DFT results

InGaZnO4 with an amorphous structure, In atom (neighbours O at 2.12, 2.15, 2.24 and 2.44 Å; nearest metal Ga at 2.96 Å; 2.63 Å from the defect) with the most spin in its sphere at an O vacancy holding one H (charge 0; as H on metal; the missing O was bonded to 1 Ga and 2 Zn; nearest metals Ga at 1.7 Å, Zn at 2.1 Å, In at 2.6 Å, Zn at 3.0 Å and Zn at 3.4 Å) by HSE06 on r2SCAN geometries (remark: not checked against measurements; a learned potential made the glass; this method's Ga and In couplings were 30 to 70% too small in two measured radicals; the isotropic part lacks core polarization; this form is never the stable one in HSE06) → isotropic ¹¹⁵In hyperfine coupling 7978 MHz, principal ¹¹⁵In hyperfine value (smallest in size) 7899 MHz, principal ¹¹⁵In hyperfine value (middle in size) 7907 MHz, principal ¹¹⁵In hyperfine value (largest in size) 8128 MHz